Simulation summary

## diamond cubic Si (space group Fd-3m), Sn on Si's site next to interstitial Cu, charge 0, spin 1/2, about C2v symmetry, nucleus: Sn with 4 Si at 2.53 to 2.59 Å and 1 Cu at 2.77 Å, part of the defect, 2.77 Å from the atom with the most spin
DD-PBE0 on HSE06 geometries results
remark: probably depends on the cell's size
spin density integrated over the atom's Voronoi cell: 0.008 electrons

## unsupported 6-cation-layer Hf₀.₅Zr₀.₅O₂ (001) slab cleaved from the antipolar Pbca phase, indexed on a 10.0 × 5.2 × 5.1 Å cell, Hf and Zr in alternate planes, bare, doped with 1 Ge for Hf per 53 Å² cell, dopants in the middle layers
r²SCAN+rVV10 results
remark: not checked against measurements; the k-mesh can miss a band edge
E_vac − E_VBM at the surface with the higher E_vac: 7.14 eV
ionisation potential referenced to the lower of the two faces' vacuum levels: 7.03 eV
EA (higher-vacuum-level surface): 3.20 eV
χ (surface with lower E_vac): 3.09 eV
calculated energy band gap (counting any surface states): 3.94 eV

## β-silicon nitride (space group P6₃/m), C_Si-C_Si associate, net spin 0 μB at charge 0 and 1 μB at charge -1, in a metastable form at charge 0
r2SCAN results
remark: one charge is never the lowest (negative U); the pair isn't bound at some charges; such values missed their lab check
reorganization energy in charge state 0, from the optimized geometry of charge state -1: 0.86 eV
HR factor, q = 0, starting at the q = -1 geometry: 9.7
accepting-mode phonon energy ħΩ for charge state 0, along the 0/-1 configuration coordinate: 81 meV
reorganization energy in charge state -1, from the optimized geometry of charge state 0: 0.80 eV
HR factor, q = -1, starting at the q = 0 geometry: 9.4
accepting-mode phonon energy ħΩ for charge state -1, along the 0/-1 configuration coordinate: 77 meV

## reaction TiCpCl3* → Ti(cyclo[CCHCHCHCH])Cl3* + H* on Al-terminated γ-TiAl(110) precovered with 7.3 CH3 per nm², 1.37 nm² cell
r²SCAN+rVV10//rev-vdW-DF2 results
remark: the same calculation in rev-vdW-DF2 missed its lab check on clean surfaces' barriers; the barrier may be too high, as the path starts above the reactants' lowest state; the surface itself rearranges; counts from the reactant's rearranged layer; the top may be too high, as its layer is in a higher form than the reactant's; a lower path, on which other bonds change too, may exist; the slab's lower magnetic state isn't used
transition-state energy referenced to the vapour-phase reactant: 1.63 eV
transition-state destabilization relative to the clean surface, both energies referenced to the gas (positive = less stable): 1.50 eV

## F⁻-induced Si–O bond scission in the SiO₂ model cluster Si(OSiH₃)(OH)₂-OSiH₃ in water, 2 further explicit waters, etchant at 1 mol/L, associative path
LC-ωPBE-D3(BJ)/SMD//B3LYP-D4 results
remark: this method missed its lab check; the change with temperature is unreliable
log10 of the Eyring rate constant per bond (s⁻¹) at 80 °C and 1 M etchant: 2.1

## cubic SrTiO₃ (Pm-3m) doped with W on 6.25% of the Ti sites (1.0×10²¹ cm⁻³), periodic array of neutral dopants, at the undoped r2SCAN lattice, no spin-orbit coupling
LAK on r²SCAN geometries results
remark: not checked against measurements
calculated undoped band-gap energy Eg0: 2.494 eV

## BAs (boron arsenide) (space group F4̄3m), interstitial Li at the core of the 30° Shockley partial dislocation with As core atoms, Burgers vector 1/6⟨112⟩, line along ⟨110⟩, glide plane (111), core structure: glide set, with its core atoms paired along the line, one defect per 13.5 Å of line
r2SCAN results
remark: not checked against measurements; includes the potential of a charged line, which depends on the cell
charge transition level ε(+1/-1) at the dislocation core, relative to the bulk VBM: 0.24 eV

## α-quartz silica, B_Si-Naᵢ associate, charge -1, spin 1/2, about C1 symmetry, nucleus: O with 2 Si at 1.61 to 1.71 Å, 1.71 Å from the atom with the most spin
DD-PBE0 on HSE06 geometries results
remark: this charge is never the stable one
isotropic part of the ¹⁷O hyperfine tensor: -123 MHz
A_dip(¹⁷O) (A∥ = A_iso + 2A_dip): -23.3 MHz
eQV_zz/h at the ¹⁷O nucleus: -3.90 MHz
spin density integrated over the atom's Voronoi cell: 0.150 electrons

## GaN(0001) with three Cl for every four top Ga atoms, one impact of a neutral 5 eV H atom, incident along the normal, on a line that passes 1.42 Å from Cl 1.8 Å above the top and 0.16 Å from Ga 0.1 Å below the top, slab at 0 K, at the moment of the greatest force on the projectile
r²SCAN+rVV10 on r²SCAN geometries results
remark: not checked against measurements; one trajectory, not a mean
relative potential energy (reference: substrate at rest, projectile far from the surface): 3.82 eV

## CF* on O-precovered Ru(0001), 9.8 O nm⁻², 1.02 nm² cell
optB88-vdW//rev-vdW-DF2 results
remark: the same calculation in rev-vdW-DF2 missed its lab check on clean surfaces
reaction energy to form it from the gases CH₄, HF and H₂: 1.77 eV
change in E_ads with respect to the pristine surface (positive = less strongly bound): 0.71 eV

## the aqueous cleavage of the Si-N bond of Si(OSiH3)(NH2)2-NHSiH3 (a cluster model of silicon oxynitride) by H3PO4 with H3O⁺, 3 further explicit waters, etchant at 1 mol/L, its parts already together, associative path
B3LYP-D4/C-PCM results
remark: this method missed its lab check; probably overstates the barrier, as another protonated group would leave first; ωB97M-V's Si-N barriers are far below those from measured etch rates
free-energy increase ΔG at 25 °C between the two states identified by ωB97M-V as setting the barrier: 48.4 kJ mol⁻¹

## CH3 adsorbed on Mo(321) precovered with 3.6 N(CH3)2 per nm², 1.11 nm² cell
r²SCAN+rVV10//rev-vdW-DF2 results
remark: the same calculation in rev-vdW-DF2 missed its lab check on clean surfaces
adsorption energy E_ads (negative = bound): -2.28 eV
change in E_ads with respect to the pristine surface (positive = less strongly bound): 0.55 eV

## B1 magnesium oxide, Sn_Mg, neutral
r²SCAN + T-matrix results
remark: not checked against measurements
lowest resonant phonon-scattering frequency, sharp or broad, from the scattering phase shifts: 3.8 THz

## Cl-doped 2H-MoSe₂ (P63/mmc) with 1% of Se sites substituted (3.2×10²⁰ cm⁻³), bulk layered crystal, periodic array of neutral dopants, at the undoped r2SCAN+rVV10 lattice, site symmetry 3m, no spin-orbit coupling
LAK on r²SCAN+rVV10 geometries results
remark: not checked against measurements; another form is close in energy, and other methods may prefer it; its carriers are neither clearly free nor bound
ΔE_VBM (doped minus undoped, host cores aligned): -0.012 eV
fraction of spectral weight preserved at the valence band edge: 99 %
chlorine character of the valence band edge: 0.1 %
VBM spin splitting (minority − majority): 0.017 eV
shift of the conduction band minimum on doping, referenced to the host atomic cores: -0.028 eV
Bloch spectral weight of the CB edge: 85 %

## amorphous ZrB₂ with one added Zr atom, relaxed from the largest voids, mean over sites
PBEsol on r²SCAN geometries results
remark: not checked against measurements; a learned potential made the glass; the glass settled further at some sites
solution energy relative to bulk Zr: 0.42 eV

## monoclinic hafnium oxide, Sn_Hf-Y_Hf associate, charge -1, atom: Sn with 7 O at 1.99 to 2.56 Å, part of the defect
r²SCAN ΔSCF results
remark: such values missed their lab check, which had only other elements
Sn 3d core-level binding energy shift relative to substitutional Sn on the Hf site in charge state 0: -0.26 eV
initial-state contribution to the Sn 3d core-level shift relative to substitutional Sn on the Hf site in charge state 0: -0.29 eV
final-state component of the Sn 3d CLS (vs. Sn_Hf with q = 0): 0.03 eV

## wet-chemical oxidation of the Si-H bond in a Si(GeH₃)₃-H cluster representing SiGe by aqueous ClO⁻, 3 further explicit waters, etchant at 1 mol/L, multistep oxidation
ωB97M-V/SMD//B3LYP-D4 results
remark: this method missed its lab check; only the oxidant's O transfer was searched, and its Cl transfer may be much faster
Gibbs free energy of activation ΔG‡ at 25 °C for the greatest climb from the reactants or any previously reached minimum: 100.2 kJ mol⁻¹
log10 of the Eyring rate constant per bond (s⁻¹) at 25 °C and 1 M etchant: -4.8
log k2 (Eyring, per bond, k2 in M⁻¹ s⁻¹, 25 °C, infinite dilution): -4.8

## Au₂Ca (space group Imma)
RPBE results
remark: not checked against measurements
spin-summed Fermi surface area: 19.0 Å⁻²
vF (Fermi-surface average): 8.92 ×10⁵ m/s
density of states at the Fermi level: 0.329 states/(eV atom)

## gaseous SiH3O, name: siloxy radical
binary-encounter-Bethe (BEB) theory on G0W0 levels//ωB97X-D3(BJ) results
remark: not checked against measurements
electron collisional ionisation rate coefficient in a Maxwellian plasma with kT_e = 2 eV: 5.8e-17 m³/s
electron collisional ionisation rate coefficient in a Maxwellian plasma with kT_e = 3 eV: 6.9e-16 m³/s
electron collisional ionisation rate coefficient in a Maxwellian plasma with kT_e = 5 eV: 5.8e-15 m³/s
electron collisional ionisation rate coefficient in a Maxwellian plasma with kT_e = 10 eV: 3.5e-14 m³/s

## amorphous Ga-Zn oxide (Ga:Zn = 1:1), O atom (bonded to 2 Ga and 1 Zn; 2.82 Å from the defect) at an O vacancy holding one H (charge -1; as H on metal; the missing O was bonded to 2 Ga and 1 Zn; nearest metals Ga at 1.2 Å, Ga at 1.7 Å, Zn at 2.7 Å, Ga at 3.5 Å and Zn at 3.6 Å)
LAK on r²SCAN geometries results
remark: such values missed their lab check; a learned potential made the glass; metals trap two of the electrons
¹⁷O quadrupolar coupling constant C_Q: 5.01 MHz

## europium-doped ZrO₂, monoclinic P21/c polymorph, 12.5% cation-site substitution, 3.12% of O sites vacant as compensation, stress-free, one quasi-random Zr28Eu4O62 cell
HSE06 results
remark: not checked against measurements
direction-averaged optical permittivity: 4.39

## wurtzite AlN (space group P63mc), Ga on Al's site next to Zn on Al's site, charge 0, spin 1/2, about Cs symmetry, nucleus: Al with 4 N at 1.87 to 1.90 Å, 1.9 Å from the atom with the most spin, mean of 2 alike
PBEsol on HSE06 geometries results
²⁷Al nuclear quadrupole coupling constant (NQCC): 4.27 MHz
spin density integrated over the atom's Voronoi cell: 0.001 electrons

## a-In-Ga-O (cation ratio In:Ga = 1:5), O atom (bonded to 1 In and 2 Ga; 3.69 Å from the defect) at interstitial H (charge -1; as a hydroxyl; nearest metals Ga at 2.6 Å, In at 2.7 Å, Ga at 2.8 Å, Ga at 2.9 Å and Ga at 3.2 Å)
r2SCAN results
remark: such values missed their lab check; a learned potential made the glass; metals trap two of the electrons, and in HSE06 such forms are almost never as stable as charge +1; includes a lasting rearrangement of the glass
¹⁷O quadrupolar coupling constant C_Q: 5.82 MHz
EFG asymmetry parameter η: 0.51

## GaAlSb2 (space group P-4m2), interstitial Ti, an ordered alloy
r²SCAN+rVV10 results
remark: the spin is unsure; a lower state may be missing
N_unpaired (q = +2): 2
N_unpaired (q = +1): 3
Ti local moment for q = +2 (PAW sphere): 1.45 μ_B
Ti local moment for q = +1 (PAW sphere): 1.77 μ_B

## a free-standing (111) film of 5 cation layers cut from non-polar orthorhombic (Pbcn) ZrO2, indexed on a 5.0 × 5.6 × 5.2 Å cell, with 1 HF taken up on each face per 48 Å² cell
r²SCAN+rVV10 results
remark: not checked against measurements; the Pbcn crystal isn't quite a minimum; it may have no barrier to the lower form; sensitive to the arrangement of H; only metastable
average bond length d_avg of F coordinated to 2 metal atoms at the surface with lower E_vac: 2.19 angstrom
mean Bader (AIM) charge per F atom bonded to 2 cations at the face whose vacuum level lies lower: -0.79 e
average bond length d_avg of O coordinated to 2 metal atoms at the surface with lower E_vac: 2.00 angstrom
mean Bader (AIM) charge per O atom bonded to 2 cations at the face whose vacuum level lies lower: -1.28 e
average bond length d_avg of O coordinated to 3 metal atoms at the surface with lower E_vac: 2.13 angstrom
mean Bader (AIM) charge per O atom bonded to 3 cations at the face whose vacuum level lies lower: -1.34 e

## a-Ga-Zn-O (cation ratio Ga:Zn = 2:1), O atom (neighbours Ga at 1.84 Å (which has 5 O), Ga at 1.86 Å (4 O), Ga at 1.96 Å (3 O); 2.85 Å from the defect) at an O vacancy (charge 0; the missing O was bonded to 3 Ga; nearest metals Ga at 1.5 Å, Ga at 1.9 Å, Ga at 2.2 Å, Ga at 3.1 Å and Zn at 3.4 Å)
LAK ΔSCF on r²SCAN geometries results
remark: not checked against measurements; a learned potential made the glass; includes a lasting rearrangement of the glass
O 1s binding energy relative to the average for oxygen in the defect-free film: 0.06 eV

## HfZrO₄ (HZO) (space group Pc), Cr_Hf, polar orthorhombic phase, Hf and Zr in alternate (001) planes, charge -1, spin 3/2, about C1 symmetry, nucleus: O with 1 Cr at 2.05 Å, 1 Zr at 2.12 Å and 1 Hf at 2.13 Å, 2.05 Å from the atom with the most spin
r²SCAN on HSE06 geometries results
remark: in a test radical the isotropic part was over 25% off the all-electron value
isotropic part of the ¹⁷O hyperfine tensor: 1.07 MHz
A_dip(¹⁷O) (A∥ = A_iso + 2A_dip): 1.21 MHz

## cleavage of the ring–SiI₂ bond in cyclo[C(CH₃)(SiI₂)CHCHCHCH]*, giving (MeCp)* and SiI₂*, on the (210) face of HfSi terminated by Si (axes b < c < a)
rev-vdW-DF2 results
remark: not checked against measurements
energy change of the surface reaction, each species adsorbed on its own: -0.55 eV

## amorphous In-Ga-Zn oxide (In:Ga:Zn = 1:2:1), In atom (with a share of the trapped electrons; neighbours O at 2.16, 2.24, 2.26, 2.48 and 2.49 Å; nearest metal Ga at 2.72 Å; 2.92 Å from the defect) at interstitial H (charge -1; as a hydroxyl; nearest metals Ga at 2.3 Å, Ga at 2.4 Å, In at 2.5 Å, Ga at 2.6 Å and In at 2.9 Å)
LAK ΔSCF on r²SCAN geometries results
remark: not checked against measurements; a learned potential made the glass; metals trap two of the electrons, and in HSE06 such forms are almost never as stable as charge +1; includes a lasting rearrangement of the glass; without the cell's charged background, about 0.2 eV higher per unit of positive charge
In 3d binding energy relative to the average for indium in the defect-free film: 0.01 eV

## tausonite (strontium titanate), Kᵢ
DD-RSH-CAM results
remark: a lower state may be missing; this method missed its lab check on levels
FWHM at 300 K of the luminescence from hole capture by a centre of charge 0: 0.75 eV

## V (vanadium) (space group Im3̄m), F diffusing interstitially, under 1 bar each of HF and H2, as if the solution stayed dilute and no compound formed
PBEsol + harmonic transition-state theory on rescaled r²SCAN geometries and vibrations results
remark: not checked against measurements; run without spin, though r2SCAN would give the crystal moments
common logarithm of the permeability coefficient in atoms per metre per second at 100 °C: -1.1
common logarithm of the permeability coefficient in atoms per metre per second at 400 °C: 7.2
common logarithm of the permeability coefficient in atoms per metre per second at 800 °C: 11.1

## near-interface O interstitial in SiO₂/Si(110), 1.7 Å into the Si from interface 1, bonded to 2 Si at charge 0, bonded to 2 Si at charge -2
HSE06 results
remark: one site in one model; a metastable level; its rebonding leaves an atom further out short of a bond; its depth differs with its charge; this method missed its lab check
unrelaxed charge transition level (-1 → -2, initial-state geometry) with respect to the valence band top of Si: 1.21 eV
relaxation energy after the vertical transition from charge -1 to -2: 0.26 eV
ΔQ = (Σ mi ΔR_i²)^½ between charge states -1 and -2: 2.8 amu^½ Å